## hydroxylated α-cristobalite SiO2(101) (single silanols, 4.9 OH/nm²), band of the Mo-C stretch of CH3 bonded to Mo (one mode per cell) at the reacting site after the step O-MoCl4* + AlMe3 → O-MoMeCl3* + AlMe2Cl (earlier: MoCl5 binds at O-H and loses Cl as HCl), 1.6 nm² cell
PBEsol results
remark: not checked against measurements; the product may have lower forms
IR intensity per cell with the field normal to the surface: 14 km/mol

## otherwise Cl-passivated Si(001)-(2×1) surface, band of the bend of SiH bonded to two Cl and Si (the higher in wavenumber of 2 such; one mode per cell) at the reacting site after the step SiHCl3(g) → SiHCl2* + Cl* (at the two atoms of one dimer (bare Si and bare Si)), 2.4 nm² cell
r2SCAN+rVV10 results
remark: not checked against measurements; the product may have lower forms
IR intensity per cell with the field normal to the surface: 2.1 km/mol